Computed values

formula, space group, case, functional, result
HfTiC₂, R3̄m, "neutral vacant C site (Va_C), C-rich limit", r2SCAN meta-GGA, formation energy 0.84 eV
Ca₂Pd₃Ge, R3̄m, (011̄2) slab, r2SCAN meta-GGA, surface energy 1.01 J/m2
Pd₂Bi, I4/mmm, -, DFT (PBEsol), bulk modulus 134 GPa
SrAg₃As₂, C2/m, -, r2SCAN meta-GGA, net magnetic moment 0.00 μB/atom